Computed values

With MACE-MPA-0 (machine-learned potential), we obtain for tungsten(IV) telluride (Pa3̄, cubic) (remark: doubtful: it includes the strain energy of another functional's geometry) an energy relative to the Pmn21 phase of 457.4 meV per atom.

With DFT (LDA), we obtain for HGaO₂ (Pnnm, orthorhombic) (remark: doubtful: it includes the strain energy of another functional's geometry) an energy relative to the Pmn21 phase of -10.72 meV per atom.

With r²SCAN+rVV10, we obtain for MgZnO2 (R-3m) an energy relative to the Pmn21 phase of -27.49 meV per atom.

With SevenNet-l3i5 (machine-learned potential), we obtain for HInO₂ (Pnnm, orthorhombic) an energy relative to the Pmn21 phase of 12.22 meV per atom.

Calculations on silver gallium disulfide (P4̄m2, tetragonal) with WC (remark: doubtful: it includes the strain energy of another functional's geometry) yield an energy relative to the Pmn21 phase of -67.03 meV per atom.

Calculations on GaAlN₂ (Pm, monoclinic) with DFT (LDA) yield an energy relative to the Pmn21 phase of 0.36 meV per atom.

Calculations on CaMgF₄ (Cmcm, orthorhombic) with DFT-PBEsol (remark: doubtful: it includes the strain energy of another functional's geometry) yield an energy relative to the Pmn21 phase of -11.79 meV per atom.

With DFT-r2SCAN, we obtain for CdMnTe₂ (R3m, rhombohedral) (remark: not the ground state; doubtful: it includes the strain energy of another functional's geometry) an energy relative to the Pmn21 phase of -0.57 meV per atom.